Calculated properties

| Compound | System | Method | Remark | Infrared intensity I<sub>⊥</sub> (per cell, field perpendicular to the surface plane) [km/mol] |
|---|---|---|---|---|
| otherwise H-terminated Si(001)-2×1 | band of the Ge-H stretch of GeH bonded to Ge and two Si (one mode per cell) at the reacting site after the step AsH3(g) → AsH2* + H* (at the two atoms of one dimer (bare Ge and bare Ge)), 2.4 nm² cell | r²SCAN+rVV10 | not checked against measurements; this method's intensities are noisy on Si and Ge, and weak ones by twofold or more; the product may have lower forms | 22 |
| amorphous Al2O3 with 7.2 OH per nm² | band of the O-H stretch of hydrogen-bonded OH bonded to three Al (one mode per cell), 1.1 nm² cell | rev-vdW-DF2 | not checked against measurements; one small patch, and a learned potential made the glass | 2.0 |
| hydroxylated monoclinic HfO<sub>2</sub>(-111) with terminal and bridging OH densities of 2.3 and 2.3 nm⁻² respectively | band of the C-O stretch of CO bonded to Mo (the higher in wavenumber of 2 such; one mode per cell) at the reacting site after the step Mo(CO)6 → Mo(CO)5* + CO, 1.3 nm² cell | r²SCAN+rVV10 | not checked against measurements; the product may have lower forms | 160 |
| α-cristobalite SiO<sub>2</sub>(101) surface with 4.9 single silanol groups per nm² | band of the O-H stretch of OH bonded to two Hf (one mode per cell) at the reacting site after the step Hf-O-H* + HfCl4 → Hf-O-HfCl3* + HCl (earlier: HfCl4 binds at O-H and loses Cl as HCl, then H2O replaces the grafted group's Cl with OH, releasing HCl (three times)), 1.6 nm² cell | DFT-PBEsol | not checked against measurements; the product may have lower forms | 0.5 |